{"compound": "bare TiSi2(001) (C54 phase) vs OH-terminated amorphous SiO2 (4.1 groups/nm²)", "system": "initial uptake of MoCl5 with no inhibitor, at 10 Pa precursor", "method": "transition-state theory on rev-vdW-DF2//r2SCAN+rVV10 (no better than guessing on published processes)", "remark": "this method missed its lab check on sticking probabilities; first steps on ideal surfaces, not a film's selectivity; one patch of a glass that a learned potential made; the slab has a lower form; this approach missed its lab check on selectivity; uptake on SiO2 may be too low; uptake on TiSi2(001) may be too high", "log₁₀ of the uptake-rate ratio of TiSi2(001) to SiO2 at 250 °C": 2.0, "log₁₀ of the uptake-rate ratio of TiSi2(001) to SiO2 at 400 °C": 2.5, "log₁₀ of the uptake-rate ratio of TiSi2(001) to SiO2 at 550 °C": 2.8}